Simulation summary

We ran DFT (r2SCAN) on the 121Sb Mössbauer parameters of orthorhombic Sc$_5$Sb$_2$As$_2$ (Cmce) and found that its Sb IS vs. InSb is 1.43 mm/s, its signed quadrupole coupling constant (QCC) of Sb is 2.83 mm/s, its zz component of the Sb electric-field-gradient tensor in its principal axis system is -6.45 ×10²¹ V/m² and its Sb quadrupolar asymmetry parameter η$_Q$ is 0.68.